{"formula": "cubic TaNbW2", "sg": "F-43m", "case": "at 3 GPa", "xc": "DFT-PBEsol", "computed band gap [eV]": 0.00}
{"formula": "monoclinic CdSnO3", "sg": "Cm", "case": "+2% biaxial strain in the (100) plane", "xc": "DFT-PBE", "volume [Å³ per atom]": 13.6}